Formula, Space group, Case, Theory, Remark, ΔE_sub [eV]
BaIrF6 (barium hexafluoroiridate(IV)), R-3m, "lanthanum replacing barium, 1 of 8 replaced", DFT (r2SCAN), "doubtful: the run may have ended in a false, metastable or unconverged electronic or spin state", -2.7